Computed values

Formula & Space group & Case & Functional & Result \\
\hline
Ti3Mo4RuN8 & Cm & neutral Mo vacancy (site 2 of 4), 32-atom cell & r²SCAN+D3(BJ) & electronic density of states near the Fermi level (within about 0.4 eV) 0.398 states/eV per atom \\
Ag4TeSe5 & I4/m & - & BEEF-vdW & electronic density of states near the Fermi level (within about 0.4 eV) 0.502 states/eV per atom \\
Fe$_5$Co$_3$B$_4$ & Cm & Ni$_{Fe}$ (site 4 of 5), 1 in 15 & HISS & electronic density of states near the Fermi level (within about 0.4 eV) 0.225 states/eV per atom; spin polarisation near the Fermi level 1.07 %; net spin magnetization integrated over the cell 52.93 μB; maximum local spin moment 3.180 μB \\
Ru3CoNi2Al6 & I4/mmm & neutral Al-on-Ru antisite (site 2 of 2), 24-atom cell & optB88-vdW & electronic density of states near the Fermi level (within about 0.4 eV) 0.373 states/eV per atom \\
MgPd6Ag5 & C2/m & - & DFT-HSE06 & electronic density of states near the Fermi level (within about 0.4 eV) 0.271 states/eV per atom \\
Sc$_5$SiS$_5$ & C2/m & Lu$_{Sc}$ (site 1 of 3), 1 in 20 & DFT-r2SCAN & electronic density of states near the Fermi level (within about 0.4 eV) 0.219 states/eV per atom \\
CoNiW$_2$P$_4$ & P$\bar{3}$m1 & V$_{W}^{0}$, 32-atom cell & DFT (LDA) & electronic density of states near the Fermi level (within about 0.4 eV) 0.364 states/eV per atom \\
LaYAu$_8$Ag$_4$ & P4/mmm & - & DFT-PBEsol & electronic density of states near the Fermi level (within about 0.4 eV) 0.475 states/eV per atom; mixing energy relative to LaAu$_4$Ag$_2$ and YAu$_4$Ag$_2$ in the I4/mmm structure 0.629 meV atom⁻¹ \\
Ni$_3$ZnSi$_2$ & P6/mmm & Co$_{Ni}$, 1 in 18 & DFT-r2SCAN & electronic density of states near the Fermi level (within about 0.4 eV) 0.405 states/eV per atom \\
Ca$_2$Ag$_2$Al$_3$ & C2/m & Cd$_{Ag}$, 1 in 12 & DFT-PBEsol & electronic density of states near the Fermi level (within about 0.4 eV) 0.483 states/eV per atom \\
Ga$_3$Bi & P4mm & Sb$_{Bi}$, 1 in 8 & SG4 & electronic density of states near the Fermi level (within about 0.4 eV) 0.468 states/eV per atom \\
Mn2CoGa & F-43m & - & BEEF-vdW & electronic density of states near the Fermi level (within about 0.4 eV) 0.907 states/eV per atom; spin polarisation near the Fermi level -35.50 %; maximum local spin moment 3.336 μB \\
HfNb$_5$C$_4$ & P$\bar{1}$ & Hf$_{i}^{0}$, 30-atom cell & OFR2 & electronic density of states near the Fermi level (within about 0.4 eV) 0.409 states/eV per atom \\
L12 CrPt3 & Pm-3m & Au substituting for Pt, 1 in 24 & r²SCAN+rVV10 & electronic density of states near the Fermi level (within about 0.4 eV) 1.061 states/eV per atom; spin polarisation near the Fermi level 51.35 %; net spin magnetization integrated over the cell 23.5 μB; maximum local spin moment 3.157 μB \\
HfW$_{11}$Mo$_9$C$_{21}$ & P31m & - & HSEsol & electronic density of states near the Fermi level (within about 0.4 eV) 0.177 states/eV per atom \\
Ti$_2$MnIr$_2$NiAl$_2$ & P$\bar{4}$m2 & V$_{Ir}^{0}$ (site 1 of 2), 32-atom cell & DFT-HSE06 & electronic density of states near the Fermi level (within about 0.4 eV) 0.278 states/eV per atom \\